Calculated properties

monoclinic MgCdTeS in Pm was studied in DFT (PBEsol), where its lowest optical phonon at the zone centre (negative if imaginary) equals 24.57 cm⁻¹. tetragonal MnCo in P4/mmm was studied in SOGGA, where its density of states within about 0.4 eV of the Fermi level equals 1.347 states/eV per atom, its spin polarisation near the Fermi level equals 20.59 % and its largest spin moment on one atom equals 0.833 μB. tetragonal SrMgAgSn2 in I-4m2 was studied in HSE06 hybrid DFT, where its volume equals 26.7 Å³ per atom. As measured, HgGa2S4 (I-4) has a smallest direct gap of 2.84 eV. Within r2SCAN meta-GGA, defect chalcopyrite HgGa2S4 is found to have a calculated smallest direct gap of 2.053 eV. Within MACE-MPA-0 (machine-learned potential), rhombohedral CdGa4Bi4S in R3m is found to have an energy of formation of -0.10 eV per atom. Fe2Pt in Cmmm (on the lattice of Fe2Co) was studied in vdW-DF2, where its density of states within about 0.2 eV of the Fermi level equals 1.187 states/eV per atom, its spin polarisation near the Fermi level equals -31.20 % and its largest spin moment on one atom equals 2.554 μB. When Ga0.8Al0.2Sb (alloy, F-43m) is measured, the band gap is 0.94 eV (300 K, cast ingot, p-type 8.6e17 to 2.8e18 cm-3, optical). tetragonal ordered Ga0.8Al0.2Sb in I-4 was studied in DFT-LDA (remark: doubtful: the gap is so narrow that the bands may be crossed or inverted), where its calculated smallest direct gap equals 0.111 eV. Within AM05, monoclinic FeRuRh10 in C2/m (remark: not the ground state; doubtful: it includes the strain energy of another functional's geometry) is found to have an energy of formation of 0.01 eV per atom.